DFT results

| formula | space group | case | theory | remark | result |
|---|---|---|---|---|---|
| Cu8 Si1 Zn2 | C2/m, no. 12 | - | DFT (r2SCAN) | - | computed band gap 0.0 eV |
| Sc6Pd7Al16 | Fm-3m | - | DFT (r2SCAN) | - | formation energy -0.8 eV per atom |
| Ca5MgO6 | C2/m | - | G₀W₀@r2SCAN | - | computed least direct gap by G0W0 with spin-orbit coupling 6.96 eV; computed excess of the least direct gap over the band gap by G0W0 with spin-orbit coupling 0.19 eV |
| Ba5 In2 Sb6 | Pbam, no. 55 | - | r2SCAN+rVV10 | - | bulk modulus 34 GPa |
| Mg1 P2 Sr2 | Cmc2₁, no. 36 | - | r2SCAN+rVV10 | - | density 3.26 g/cm³; energy above competing phases -26 meV/atom; cohesive energy 3.80 eV/atom |
| Mg1 Mo2 O4 | I4̄m2, no. 119 | - | DFT (r2SCAN) | - | largest atomic moment 0.86 μB; magnetisation 0.00 T |
| Ga4 Sb2 Sn1 Te1 | I4̄2m, no. 121 | - | DFT (r2SCAN) | - | net magnetic moment 0.0 μB per atom |
| Be1 Cd3 Se4 | P4̄3m, no. 215 | - | r2SCAN+rVV10 | - | bulk modulus 60 GPa |
| C3 Sc4 | I4̄3d, no. 220 | face: (1 1 0) | a search for surface states (r2SCAN) | - | computed part of the gap that surface states fill 0.58 eV |
| C15 CaAl₂ | Fd3̄m, no. 227 | (110) facet | DFT (r2SCAN) | - | work function 3.8 eV |
| Ge2 Se6 Si1 | C2/c, no. 15 | (131) facet | r2SCAN+rVV10 | perhaps lowered by a distortion | surface energy 0.4 J/m² |
| In1 La2 Te1 | Cmcm, no. 63 | (111) facet | DFT (r2SCAN) | - | work function 3.1 eV |
| DyScSb | P4/nmm | - | DFT (r2SCAN) | - | formation energy -1.0 eV per atom |
| Lu1 Mo1 O4 | C2/c, no. 15 | - | r2SCAN+rVV10 | - | net magnetic moment 0.0 μB per atom |
| α-Ga₂O₃ | - | - | NEVPT2 | - | energy of Cr³⁺'s ⁴T2 band 2.155 eV; energy of Cr³⁺'s ⁴T1(F) band 3.18 eV |
| BiNi2InO6 | R3 | neutral O vacancy | DFT (r2SCAN) | - | change of the net moment by a vacancy 0.02 μB |
| Co10 Ge2 O16 Sn1 | R3̄m, no. 166 | - | r2SCAN+U | - | largest atomic moment 2.62 μB; magnetisation 0.46 T; lead of parallel spins over the best other order -37 meV per magnetic atom |
| Ca2RhZn3 | R-3m | (11-20) surface | DFT (r2SCAN) | - | work function 3.2 eV |
| Co4 Ge4 H1 Mg4 | P4̄2m, no. 111 | - | DFT (r2SCAN) | - | net magnetic moment 0.0 μB per atom |
| Bi1 Mo16 W15 | F4̄3m, no. 216 | - | DFT (r2SCAN) | - | volume 16 Å³ per atom |
| Mo16 O64 Si1 Zr7 | C2/m, no. 12 | - | rev-vdW-DF2 | - | net magnetic moment 0.0 μB per atom |
| La3BiS6 | P21/m | - | DFT (r2SCAN) | - | density 5.46 g/cm³; energy above competing phases 14 meV/atom; cohesive energy 5.15 eV/atom |
| Ga2 O5 Zn2 | R3m, no. 160 | - | hybrid DFT (HSE06) | - | computed band gap 3.0 eV |
| Ba15 Ge1 Hf16 O48 | R3m, no. 160 | - | DFT (PBEsol) | - | shear modulus 98 GPa; Young's modulus 244 GPa |